Calculated properties

We ran r²SCAN+rVV10 on the reaction N-H* + Zr(MeCp)2Me(OMe) → N-Zr(MeCp)2(OMe)* + CH4 (first ligand exchange) on β-Si$_3$N$_4$(0001) with NH$_2$ at 6.0 × 10¹⁴ cm⁻² and NH at 6.0 × 10¹⁴ cm⁻² (simulation cell of area 1.50 nm²) (remark: this method missed its lab check on barriers) and found that its activation barrier (from the adsorbed state) is 1.59 eV, its transition-state energy (relative to the separated reactants) is 0.79 eV, its reverse barrier (from the adsorbed products) is 2.10 eV and its overall barrier (largest rise from any state to a later one, desorption included) is 1.59 eV. When the reaction O-SiHCl2* + H2O2 → O-SiCl2(OH)* + H2O (oxidant's insertion; following O-H* + SiHCl3 → O-SiHCl2* + HCl; the grafted Si is bonded to one O of the surface) on α-cristobalite SiO2(101) with 4.9 single silanols per nm² (1.63 nm² cell) is calculated with r²SCAN+rVV10 (remark: not checked against measurements; a lower path may exist), the activation barrier (from the adsorbed state) is 0.81 eV, the transition-state energy (relative to the separated reactants) is 0.09 eV, the reverse barrier (from the adsorbed products) is 5.20 eV and the overall barrier (largest rise from any state to a later one, desorption included) is 1.05 eV. We ran HSE06-D3(BJ)//r²SCAN+rVV10 on the ligand transfer F* + TiCl4 → Cl* + TiFCl3, which hands Cl to a top In atom (originally bonded to 6 F; already with 2 Cl in place of as many F) on (01$\bar{1}$2) InF$_3$ (cell area 1.17 nm²) (remark: r2SCAN+rVV10 missed its lab check on barriers; a lower path may exist; no saddle was found; the ligand ends on another atom) and found that its activation barrier (from the adsorbed state) is 1.54 eV. We ran r²SCAN+rVV10 on the etch step (*Ge)(*GeH)2Ge• + NF3(g) → (*Ge)(*GeH)2GeF + NF2(g) (the dangling bond taking F from NF3) on H-terminated Ge(110) (one H per surface Ge atom) (in-plane cell area of 1.36 nm²) (remark: this method missed its lab check on barriers; semilocal DFT tends to lower or remove radicals' barriers) and found that its activation barrier (from the adsorbed state) is 0.13 eV, its transition-state energy (relative to the separated reactants) is -0.02 eV, its reverse barrier (from the adsorbed products) is 2.45 eV and its overall barrier (largest rise from any state to a later one, desorption included) is 0.15 eV. We ran r²SCAN on r²SCAN+rVV10 geometries on the reaction Ge-S + HCl → Ge-Cl + H-S of one molecule with one Ge-S bond in amorphous GeS2 (at the bond with the lowest transition state found) (remark: barely checked against measurements; a learned potential made the glass; probably about 0.2 eV too low, to judge by coupled cluster on molecules; the molecule may have easier ways to react; the attacked bond doesn't fully break) and found that its activation barrier (from the molecule's lowest state beside the bond) is 0.05 eV. We ran r²SCAN+rVV10 on the etch step (*Si)SiCl3 + H(g) → *Si• + SiHCl3(g) (H• breaking the last Si-Si back bond; once the site has reacted with 2 Cl2) on Si$_{0.5}$Ge$_{0.5}$(100) 2×1 with a single Cl bonded to each dimer atom (Si site with initial bonds d(Si–Cl) = 2.05, 2.06 and 2.06 Å, d(Si–Si) = 2.46 Å, A$_{cell}$ = 1.22 nm²) (remark: this method missed its lab check on barriers; includes the strain of a crowded layer; one random arrangement of the alloy; semilocal DFT tends to lower or remove radicals' barriers; the saddle covers only part of the step) and found that its activation barrier (from the adsorbed state) is 0.28 eV, its transition-state energy (relative to the separated reactants) is 0.22 eV, its reverse barrier (from the adsorbed products) is 3.77 eV and its overall barrier (largest rise from any state to a later one, desorption included) is 0.31 eV. We ran rev-vdW-DF2//r²SCAN+rVV10 on the ligand transfer F* + SOCl2 → Cl* + SOFCl, which hands Cl to a top Zr atom (originally bonded to 5 F and 3 O) on F-covered monoclinic ZrO$_2$($\bar{1}$11), 18.0 F atoms/nm² (cell area 1.33 nm²) (remark: r2SCAN+rVV10 missed its lab check on barriers; a lower path may exist; the barrier may be largely the molecule's release from another site; the products lie above the transition state; the saddle covers only part of the step; the saddle may be that of another motion; the starting site has a lower form; the surface is metastable, as it has a lower form) and found that its activation barrier (from the adsorbed state) is 0.74 eV and its transition-state energy (relative to the separated reactants) is 0.21 eV. We ran r²SCAN+rVV10 on the etch step CH2F2(g) → CH2F (on 1 O and 1 Sn) + F (on 1 Sn) (CH2F2 breaking its C-F bond) on adsorbate-free rutile SnO$_2$(110) (in-plane cell area of 1.29 nm²) (remark: not checked against measurements; sensitive to the slab's thickness) and found that its activation barrier (from the adsorbed state) is 1.11 eV, its transition-state energy (relative to the separated reactants) is 0.13 eV and its reverse barrier is 2.59 eV. When the reaction N2H4(g) → N2H3* + H* (dissociative adsorption; N2H3 goes to the In adatom and H to the N rest atom) at an adatom and the nearest rest atom (bare In and bare N) on clean InN(000-1)-2×2 with In adatoms (1.30 nm² cell) is calculated with HSE06-D3(BJ)//r²SCAN+rVV10 (remark: r2SCAN+rVV10 missed its lab check on barriers), the activation barrier (from the adsorbed state) is 0.34 eV, the transition-state energy (relative to the separated reactants) is -1.20 eV and the reverse barrier is 1.42 eV. When the reaction Ga(CH3)3(g) + NH2* → NH(Ga(CH3)2)* + CH4(g) (exchange with a surface group; the two bonds swap partners) at a surface Ga atom on otherwise adsorbate-free GaN(10$\bar{1}$0) surface (neighbouring N capped by H, 1.32 nm² simulation cell) is calculated with r²SCAN+rVV10 (remark: not checked against measurements; a higher saddle may lie on the way; the saddle covers only a later part of the step), the activation barrier (from the start of the path) is 1.50 eV and the transition-state energy (relative to the separated reactants) is -1.50 eV. When the reaction Si2Cl6 → SiCl3* + SiCl3* (dissociative adsorption; SiCl3 = trichlorosilyl) on adsorbate-free amorphous InGaZnO$_4$ (simulation cell of area 1.16 nm²) is calculated with rev-vdW-DF2//r²SCAN+rVV10 (remark: r2SCAN+rVV10 missed its lab check on barriers; a barrierless path may exist; one patch of a glass that a learned potential made), the activation barrier (from the adsorbed state) is 0.04 eV, the transition-state energy (relative to the separated reactants) is -0.80 eV, the reverse barrier is 1.72 eV and the overall barrier (largest rise from any state to a later one) is 0.04 eV. When the reaction Zr-O + NH3 → Zr-NH2 + H-O of one molecule with one Zr-O bond in a-Zr$_2$Al$_2$O$_7$ (at one representative 2.02 Å Zr–O bond, attacked Zr coordinated by 7 O, leaving O by 1 Al and 2 Zr at 106° and 121° to that bond) is calculated with PBE0-D3(BJ) on r²SCAN+rVV10 geometries (remark: barely checked against measurements; a learned potential made the glass; other bonds change too; probably about 0.2 eV too low, to judge by coupled cluster on molecules; the search is unsure in glasses with a metal; includes the molecule's move from another atom, where it may react more easily; the attacked bond doesn't fully break), the activation barrier (from the molecule's lowest state beside the bond) is 0.48 eV. When the reaction AsH2* + H* → AsH* + H2(g) (elimination from an adsorbed fragment; the group's H leaves with the other site's H) at two bonded surface atoms (Ga-AsH2 and Sb-H) on otherwise adsorbate-free GaSb(110) surface (surface supercell of 1.58 nm²) is calculated with r²SCAN+rVV10 (remark: not checked against measurements), the activation barrier is 1.35 eV. When the reaction Si-C + CH3OH → Si-OCH3 + H-C of one molecule with one Si-C bond in amorphous SiOCN (hydrogen content 11 at.%, cell composition Si$_{40}$O$_{40}$N$_{18}$C$_{10}$H$_{14}$) (for the bond that gave the lowest TS in the search) is calculated with rev-vdW-DF2 on r²SCAN+rVV10 geometries (remark: barely checked against measurements; the glass is a bond-switching model; probably about 0.2 eV too low, to judge by coupled cluster on molecules), the activation barrier (from the molecule's lowest state beside the bond) is 0.18 eV. When the etch step (*C)3Si• + PF5(g) → (*C)3SiF + PF4(g) (the dangling bond taking F from PF5) on hydrogen-terminated 4H-SiC(0001) with one Si-H bond per top-layer Si atom (in-plane cell area of 0.98 nm²) is calculated with RPBE//r²SCAN+rVV10 (remark: r2SCAN+rVV10 missed its lab check on barriers; on the hexagonally stacked one of this polytype's two terraces; semilocal DFT tends to lower or remove radicals' barriers), the activation barrier (from the adsorbed state) is 0.65 eV, the transition-state energy (relative to the separated reactants) is 0.72 eV, the reverse barrier (from the adsorbed products) is 1.78 eV and the overall barrier (largest rise from any state to a later one, desorption included) is 0.72 eV. When the reaction O-H* + AlMe3 → O-AlMe2* + CH4 (first ligand exchange) on Si(111), with one OH on each top Si atom (simulation cell of area 1.15 nm²) is calculated with RPBE//r²SCAN+rVV10 (remark: r2SCAN+rVV10 missed its lab check on barriers), the activation barrier (from the adsorbed state) is 0.30 eV, the transition-state energy (relative to the separated reactants) is 0.30 eV and the reverse barrier (from the adsorbed products) is 1.62 eV.